Computed values

Calculations on interstitial O in Al (No. 225) (energetically preferred site, O with 4 neighboring Al, referenced to O2 gas) with RPBE on rescaled r2SCAN geometries (remark: the same calculation in r2SCAN missed its lab check on heats of solution) yield an energy of solution ΔE_sol (ZPE not included) of -2.94 eV and a heat of solution with the ZPE correction calculated in r2SCAN of -2.90 eV. Calculations on an isolated Mg atom dissolved in bond-switching-generated amorphous SiO2 of standard density (+1 charge state, Fermi level at the middle of the gap, averaged over supercells using the most stable site in each) with DD-PBE0 on r2SCAN geometries (remark: not checked against measurements; the glass is a bond-switching model) yield a solution energy relative to an isolated Mg atom of -1.39 eV. With DD-PBE0 on r2SCAN geometries, we obtain for an extra Ru atom in phosphosilicate glass with one P to eight Si (+1 charge state, Fermi level at the middle of the gap, averaged over supercells using the most stable site in each) (remark: not checked against measurements; the glass is a bond-switching model) a solution energy relative to an isolated Ru atom of -2.29 eV. Calculations on an Al substitutional on Nb in NbN (No. 187) with optB86b-vdW on r2SCAN geometries (remark: not checked against measurements) yield a dissolution energy of Al with elemental bulk Al and Nb as reference states of 2.50 eV. Calculations on an extra Au atom in hydrogenated amorphous silicon, with 10% H (charge 0, mean over cells' lowest sites) with r2SCAN+rVV10 on r2SCAN geometries (remark: not checked against measurements; a learned potential made the glass; charge or spin leaves the guest in some cells; the glass settled further in some cells) yield a formation energy in the Au-rich limit (bulk Au reference) of -0.16 eV and a solution energy relative to an isolated Au atom of -3.98 eV. Calculations on Cu_i in a-Si:H ([H] = 10 at.%) (-1 charge state, Fermi level at the middle of the gap, averaged over supercells using the most stable site in each) with DD-PBE0 on r2SCAN geometries (remark: not checked against measurements; a learned potential made the glass; the glass settled further in some cells) yield a solution energy relative to an isolated Cu atom of -3.03 eV. Calculations on a W substitutional on Al in RuAl (No. 221) with DFT (r2SCAN) (remark: not checked against measurements) yield a dissolution energy of W with elemental bulk W and Al as reference states of 0.27 eV. With PBEsol on rescaled r2SCAN geometries, we obtain for interstitial O in IrSi (No. 62) (ground-state site, O source: H2O, by-product: H2) (remark: not checked against measurements) an energy of solution ΔE_sol (ZPE not included) of 2.74 eV and a heat of solution with the ZPE correction calculated in r2SCAN of 2.55 eV. With r2SCAN+rVV10, we obtain for one H2 molecule in Si44N62H26 supercell representing amorphous SiN:H with 20 at% H (most stable site in a single supercell, center 2.02 Å from the nearest unperturbed host atom, shortest guest–host distance d(H–H) = 2.01 Å) (remark: not checked against measurements; the glass is a bond-switching model) a gas insertion energy E_ins (w.r.t. the free gas, negative for binding) of -0.05 eV and a vibrational zero-point contribution to the solution energy E_sol of 0.12 eV. Calculations on an extra Ga atom in organosilicate glass (SiCOH) with one methyl group to each Si (charge 0, mean over cells' lowest sites) with HSE06 on r2SCAN geometries (remark: not checked against measurements; the glass is a bond-switching model) yield a solution energy relative to an isolated Ga atom of -0.05 eV. With RPBE on r2SCAN geometries, we obtain for interstitial Li in TaC (No. 225) (remark: not checked against measurements) a Li defect formation energy (reference: elemental bulk Li) of 4.48 eV. Calculations on interstitial Co in Mo2N (I41/amd) with optB86b-vdW on r2SCAN geometries (remark: not checked against measurements; the host's order may not be its lowest; the perfect host can distort, which makes this less sure; a lower, rearranged form of the interstitial may be missing) yield a Co defect formation energy (reference: elemental bulk Co) of 2.37 eV. With PBEsol on r2SCAN geometries, we obtain for interstitial La in amorphous Ta2N (seeded in the largest open-volume sites and relaxed, site-averaged) (remark: not checked against measurements; a learned potential made the glass; the glass settled further at some sites) a formation energy in the La-rich limit (bulk La reference) of 0.61 eV. With DFT (r2SCAN), we obtain for a Ni substitutional on B in TiB2 (No. 191) (remark: not checked against measurements; may not be converged with the cell's size) a dissolution energy of Ni with elemental bulk Ni and B as reference states of 2.95 eV. With optB86b-vdW on r2SCAN geometries, we obtain for a Co substitutional on Ta in Ta2N (No. 162) (remark: not checked against measurements) a dissolution energy of Co with elemental bulk Co and Ta as reference states of 2.35 eV. Calculations on interstitial Ru in amorphous ZrO2 (-1 charge state, Fermi level at the middle of the gap, averaged over supercells using the most stable site in each) with DD-PBE0 on r2SCAN geometries (remark: not checked against measurements; a learned potential made the glass) yield a solution energy relative to an isolated Ru atom of -0.84 eV.